{"compound": "Pd7Cu2", "space_group": "C2/m", "method": "r²SCAN + SOC", "magnetic anisotropy constant [MJ/m³]": 0.56, "magnetic anisotropy energy [meV per magnetic atom]": 0.064}
{"compound": "Ni5Pd", "space_group": "Pmmn", "method": "r²SCAN + SOC", "magnetic anisotropy constant [MJ/m³]": 0.071, "magnetic anisotropy energy [meV per magnetic atom]": 0.0060}